{"compound": "gaseous MoCl4(NCMe)⁻", "system": "quartet, anion of: (acetonitrile)tetrachloromolybdenum", "method": "B2GP-PLYP-D3(BJ)//ωB97X-D3(BJ)", "E_elec(S = 1/2) − E_elec(S = 3/2) [eV]": 0.17}
{"compound": "4H-silicon carbide", "system": "Cl(C)–F(i) pair, 4H polytype, charge -1, spin 1/2, on the hexagonal site of C, about C1 symmetry, nucleus: Si with 4 C at 1.88 to 1.90 Å and 1 Si at 2.64 Å, 2.64 Å from the atom with the most spin", "method": "DD-PBE0 on HSE06 geometries", "remark": "rough, as it's sensitive to the k-mesh; the isotropic part lacks core polarization", "Fermi-contact hyperfine coupling a for silicon-29 [MHz]": -0.50, "silicon-29 dipolar hyperfine coupling constant (A∥ − A_iso)/2 [MHz]": -1.49}
{"compound": "SiMe3F adsorbed on bare monoclinic HfO2(-111)", "system": "adsorbed without dissociation, 0.76/nm²", "method": "r²SCAN+rVV10", "remark": "not checked against measurements; at best metastable, as a reacted form is lower in r2SCAN+rVV10", "ΔE_ads (negative means binding) [eV]": -1.11}
{"compound": "clean β-Si3N4(0001) slab", "system": "C atom (bonded to 3 H and C; 2.0 Å above the adsorbate-free surface's top heavy atom; one of 7 alike) of intact adsorbed Ti(OiPr)4, adsorbed at an areal density of 0.67/nm²", "method": "HSE06 ΔSCF on r²SCAN+rVV10 geometries", "remark": "not checked against measurements; the surface is metastable, as it has a lower form", "core-level C 1s binding-energy shift (relative to C bonded to 3 H and C in gaseous Ti(OiPr)4) [eV]": 0.36}